At the optB86b-vdW level, GeAs2Te4 (space group R-3m) shows a net magnetic moment μ of 0.00 μ_B/atom. At the r2SCAN level, hexagonal LiZnSb (space group P63mc) shows a net magnetic moment μ of 0.00 μ_B/atom. According to r2SCAN, trigonal MoO3 (space group P31c) has a net magnetic moment μ of 0.00 μ_B/atom. According to r2SCAN+U, monoclinic F5Li2Mo (space group C2/m) has a net magnetic moment μ of 0.00 μ_B/atom. According to r2SCAN, Ti3O (space group R-3c) has a net magnetic moment μ of 0.00 μ_B/atom. According to r2SCAN+rVV10, monoclinic LiO4Rb2V (space group Cc) has a net magnetic moment μ of 0.00 μ_B/atom. According to PBEsol, orthorhombic AsPdS (space group Pca2_1) has a net magnetic moment μ of 0.00 μ_B/atom. At the r2SCAN level, κ-Na2O5Si2 shows a net magnetic moment μ of 0.00 μ_B/atom. At the r2SCAN level, monoclinic BiNa3O4 (space group P2/c) shows a net magnetic moment μ of 0.00 μ_B/atom. According to r2SCAN, LaGaWO6 (space group P312) has a net magnetic moment μ of 0.00 μ_B/atom. According to r2SCAN, tetragonal Ag2As2Ca (space group I4/mmm) has a net magnetic moment μ of 0.00 μ_B/atom. At the r2SCAN+rVV10 level, hexagonal B2Ir3U (space group P6/mmm) (remark: the magnetic order is undecided) shows a net magnetic moment μ of 0.34 μ_B/atom. According to PBEsol, rhombohedral Cu2SrZn (space group R-3m) has a net magnetic moment μ of 0.00 μ_B/atom. At the r2SCAN level, NaLiGa4 (space group P6/mmm) shows a net magnetic moment μ of 0.00 μ_B/atom. At the r2SCAN level, AgPbF (space group F-43m) shows a net magnetic moment μ of 0.00 μ_B/atom. At the r2SCAN+D4 level, AlSeBr (space group Pmn21) shows a net magnetic moment μ of 0.00 μ_B/atom. According to r2SCAN, tetragonal CaCu2O2 (space group I4_1/amd) has a net magnetic moment μ of 0.00 μ_B/atom. According to PBEsol, cubic MgNiZn2 (space group Fm-3m) has a net magnetic moment μ of 0.00 μ_B/atom. According to r2SCAN+rVV10, rhombohedral NaS2Th (space group R-3m) has a net magnetic moment μ of 0.00 μ_B/atom. At the r2SCAN+rVV10 level, orthorhombic CCuNO (space group Cmcm) shows a net magnetic moment μ of 0.00 μ_B/atom. According to r2SCAN+rVV10, hexagonal K2Mo3S3 (space group P-6m2) has a net magnetic moment μ of 0.00 μ_B/atom. According to r2SCAN, CeTh2O6 (space group I4/mmm) has a net magnetic moment μ of 0.00 μ_B/atom. At the r2SCAN level, hexagonal RbS2Zr (space group P6_3/mmc) shows a net magnetic moment μ of 0.00 μ_B/atom. According to r2SCAN+rVV10, rhombohedral CaI3K (space group R-3) has a net magnetic moment μ of 0.00 μ_B/atom.